At the r²SCAN level, an O atom (neighbours In at 2.03 Å (which has 4 O), In at 2.15 Å (5 O), In at 2.36 Å (6 O); 1.37 Å from the defect) at an O vacancy (charge +2; the missing O was bonded to 3 In; nearest metals In at 2.1 Å, In at 2.3 Å, In at 2.5 Å, In at 2.9 Å and In at 3.4 Å) in amorphous phase of In-Ga-Zn-O with 10:1:1 cation stoichiometry (remark: such values missed their lab check; a learned potential made the glass) shows a quadrupole coupling C_Q of ¹⁷O of -3.02 MHz and a field-gradient asymmetry η of 0.69.
At the RPBE on rescaled r2SCAN geometries level, a free-standing 0.83 nm diameter [100] nanowire of Rh (Fm-3m) (15 atoms per repeat) (remark: functionals differ widely on its moments) shows a largest atomic magnetic moment of 0.90 μB, a lowest atomic magnetic moment (negative if opposed to the largest) of 0.39 μB and a net sum of the atomic magnetic moments (per 15-atom cell) of 10.30 μB.
At the ωB97M-V/C-PCM//B3LYP-D4 level, the aqueous cleavage of the Sn-O bond of Sn(CH3)(OH)2-OSn(OH)2CH3 (a cluster model of a tin-oxo resist) by H2PO4⁻ (extra explicit waters: 3, etchant: 1 M, path: new group binds to the metal first) (remark: this method missed its lab check; includes the metal's uptake of water; the metal may hold too few waters; forms with a further bridge, which can be much lower, were left out) shows a Gibbs energy of the reactant complex relative to the separated reactants (25 °C) of -16.4 kJ/mol, a Gibbs energy of the first intermediate relative to the separated reactants (with the bond whole and a new group other than water on the metal, 25 °C) of -52.5 kJ/mol, a Gibbs energy of the second intermediate relative to the separated reactants (with the bond whole and a new group other than water on the metal, 25 °C) of -30.1 kJ/mol, a Gibbs energy of the third transition state relative to the separated reactants (Sn-O breaks, 25 °C) of -12.2 kJ/mol and a Gibbs energy of the product complex relative to the separated reactants (25 °C) of -10.9 kJ/mol.
At the r²SCAN level, the V_N-V_B associate in cubic boron nitride (most stable geometry for each charge state) (remark: not checked against measurements) shows a lowest principal value of the elastic dipole (positive if it expands the crystal) (charge -2, Fermi level at the valence band top) of -0.5 eV, a middle principal value of the elastic dipole (positive if it expands the crystal) (charge -2, Fermi level at the valence band top) of -0.5 eV and a highest principal value of the elastic dipole (positive if it expands the crystal) (charge -2, Fermi level at the valence band top) of -0.2 eV.
At the HSE06 on r2SCAN geometries level, a Ga atom (bonded to 5 O; to 6 O without the defect; 3.82 Å from the defect) at an O vacancy holding one H (charge -1; as H on metal; the missing O was bonded to 3 Ga; nearest metals Ga at 1.8 Å, Ga at 2.0 Å, Ga at 2.3 Å, In at 2.8 Å and Ga at 2.9 Å) in amorphous phase of In-Ga-Zn-O with 1:4:1 cation stoichiometry (remark: such values missed their lab check; a learned potential made the glass; metals trap two of the electrons, and in HSE06 such forms are almost never as stable as charge +1; includes a lasting rearrangement of the glass) shows a quadrupole coupling C_Q of ⁷¹Ga of 10.2 MHz.
According to optB88-vdW//r2SCAN+rVV10, trichloro(cyclopentadienyl)hafnium adsorbed on a full inhibitor layer of bis(dimethylamino)dimethylsilane (bound by SiMe2(NMe2)2 + H* → SiC4H12N* + C2H7N; 2.1 per nm²) on a-SiO2 with a surface OH coverage of 4.1 per nm² (surface cell area 1.45 nm²) (remark: not checked against measurements; one patch of a glass that a learned potential made; the slab has a lower form) has a molecular adsorption energy (negative if bound) of -1.00 eV.
According to detailed balance with unit sticking on optB88-vdW//rev-vdW-DF2, CHCCCH(ads) on Mo(110) (remark: the same calculation in rev-vdW-DF2 missed its lab check on binding energies) has a log10 of the desorption rate constant in s⁻¹ (200 °C) of -40.1, a log10 of the desorption rate constant in s⁻¹ (300 °C) of -29.9 and a log10 of the desorption rate constant in s⁻¹ (400 °C) of -22.7.
At the r²SCAN level, Cl_i in tantalum disilicide (P6222) (remark: a host atom left its site as it relaxed; another form has nearly the same energy) shows a relaxation volume (243-site supercell) of 21.6 Å³, a distance from the defect atom to the nearest Si atom of 2.20 Å and a Bader charge of the Cl defect atom of -1.14 e.
At the B2GP-PLYP-D3(BJ)//ωB97X-D3(BJ) level, gaseous Ir(C2H4)2 (name: bis(ethylene)iridium) (remark: not checked against measurements; includes a large, rough spin-orbit shift) shows a vertical electron affinity of 0.97 eV.
At the r2SCAN+rVV10 on r2SCAN geometries level, the recoil ejection of O from the surface of clean monoclinic ZrO2(-111) surface (momentum imparted along the outward normal to O lying 0.45 Å below the uppermost atom and held to the surface by 3 O-Zr bonds, 1.33 nm² surface cell at 0 K) (remark: not checked against measurements) shows a frozen-atom removal energy (to take neutral O far away with every atom frozen) of 9.47 eV.
At the r²SCAN level, a free-standing (100) slab, 0.64 nm thick, of titanium(III) nitride (Fm-3m) (3 layers of atoms, upper face decorated with ordered oxygen adatoms (5.6 nm⁻²), J ∥ [011], T = 300 K) (remark: not checked against measurements; partly reconstructed from the ideal cut) shows a ballistic conductance per width (Fermi level shifted by -0.2 eV) of 5.75 G₀/nm, a ballistic conductance per width (Fermi level shifted by -0.1 eV) of 6.12 G₀/nm, a ballistic conductance per width (Fermi level shifted by +0.1 eV) of 6.36 G₀/nm and a ballistic conductance per width (Fermi level shifted by +0.2 eV) of 6.61 G₀/nm.
According to RPBE ΔSCF on r2SCAN+rVV10 geometries, a C atom (bonded to H and 2 C, and to Ru of the surface; one of 2 alike) of intact adsorbed pyridine on uncovered (0001) face of ruthenium (adsorbed at a surface density of 0.99 × 10¹⁴ per cm²) (remark: not checked against measurements) has a core-level C 1s binding-energy shift (relative to C bonded to H and 2 C in gaseous pyridine, 1.39 and 1.39 Å from its heavy neighbours, after adding the adsorbate-free surface's work function) of -1.51 eV.
According to r²SCAN, a Zn atom (bonded to 5 O; to 4 O without the defect; 2.34 Å from the defect) at interstitial H (charge -1; as a hydroxyl; nearest metals Zn at 2.3 Å, Ga at 2.5 Å, In at 2.7 Å, In at 2.7 Å and In at 2.7 Å) in amorphous In-Ga-Zn oxide (In:Ga:Zn = 3:2:1) (remark: such values missed their lab check; a learned potential made the glass; it may ionize in a larger cell; metals trap two of the electrons, and in HSE06 such forms are almost never as stable as charge +1; includes a lasting rearrangement of the glass) has a quadrupole coupling C_Q of ⁶⁷Zn of 14.7 MHz and a field-gradient asymmetry η of 0.68.
According to ωB97X-D3(BJ), gaseous COBr2⁻ (doublet, anion of: carbonyl bromide) has a C-O distance of 1.146 Å, a C-Br distance (center to ligand) of 2.407 Å, a Br-C-Br angle of 122 degrees and a Br-C-O angle of 119 degrees.
At the scalar-relativistic r2SCAN level, the F–K pair (neutral atoms, isolated) (lowest-energy electronic solution found, classical scattering integral over the repulsive part of the pair potential, K impact on F at rest, energy as E_lab) (remark: not checked against measurements) shows a nuclear stopping cross section (at 306 eV) of 299 eV Å², a nuclear stopping cross section (at 917 eV) of 516 eV Å², a nuclear stopping cross section (at 3058 eV) of 799 eV Å² and a nuclear stopping cross section (at 9174 eV) of 955 eV Å².
According to HSE, the H_i-Ti_Hf associate in m-hafnium(IV) oxide (charge 0, spin 1/2, about C1 symmetry, nucleus: O with 1 H at 0.99 Å, 1 Ti at 2.15 Å and 2 Hf at 2.18 to 2.25 Å, 2.15 Å from the atom with the most spin) has a principal ¹⁷O hyperfine value (smallest in size) of 1.49 MHz, a principal ¹⁷O hyperfine value (middle in size) of 3.82 MHz, a principal ¹⁷O hyperfine value (largest in size) of 4.42 MHz and a core-polarization part of the isotropic ¹⁷O hyperfine coupling of -0.50 MHz.